DFT results

Formula; Symmetry; System; Method; Remark; Specific surface energy [J/m2]
(401)-oriented Ni3 Sc1 Si2 surface; C2/m, #12; -; r2SCAN; -; 2.03
(011)-oriented Ge4 Ni7 surface; Imm2, #44; non-spin-polarized; r2SCAN; -; 1.62
(001)-oriented Co3 Mn5 surface; P4/mmm, #123; -; r2SCAN; -; 1.85
(110)-oriented Ge1 Li2 Pb1 S4 surface; I-42m, #121; -; r2SCAN; -; 0.46
Zr2Si; I4/mcm; (321) surface; r2SCAN; -; 2.22
(21-34)-oriented Mo1 O6 Y3 surface; R-3, #148; -; r2SCAN+U; -; 1.41
(411)-oriented Cu8 Rh1 surface; I4/mmm, #139; -; PBEsol; -; 1.91
geikielite (MgTiO3); -; (0001) face; r2SCAN; -; 1.21
HgCd4S5; R3m; (11-23) surface; r2SCAN+rVV10; -; 0.61
(10-11)-oriented Ga2 Y1 surface; P6/mmm, #191; -; r2SCAN; -; 1.12
TiVGeC; P63mc; (20-21) surface; r2SCAN; -; 1.92
(100)-oriented TlSe-type In0.5Ga0.5Se surface; -; -; r2SCAN; perhaps lowered by a distortion; 0.19
N-melilite (Y2Si3O3N4); -; (101) face; r2SCAN; -; 1.72
(11-20)-oriented ordered Hg0.5Zn0.5Se surface; R3m, #160; -; r2SCAN+rVV10; -; 0.36
(11-23)-oriented LiNbO3-type ZnSnO3 surface; R3c, #161; -; r2SCAN; may be polar; 1.73
(103)-oriented stannite Cu2ZnSiTe4 surface; -; -; r2SCAN; -; 0.44
(10-13)-oriented Bi4 Ge1 Te7 surface; P-3m1, #164; -; r2SCAN+rVV10; -; 0.44
(33-1)-oriented Se1 Te2 Zn3 surface; Cc, #9; -; r2SCAN+rVV10; -; 0.47
(01-12)-oriented F6 Sn1 Zn1 surface; R-3, #148; -; r2SCAN+rVV10; -; 0.54
LiSrSb; Pnma; (013) surface; r2SCAN; -; 0.68
(10-10)-oriented Co4 Mn1 Th1 surface; P-6m2, #187; -; r2SCAN; -; 1.83
(21-30)-oriented wurtzite HgS surface; P63mc, #186; -; r2SCAN+rVV10; -; 0.29
(210)-oriented In1 Pd4 Si1 surface; Pnma, #62; -; PBEsol; -; 1.46
(100)-oriented Cd1 Pb3 Se4 surface; Pm-3m, #221; -; r2SCAN+rVV10; -; 0.35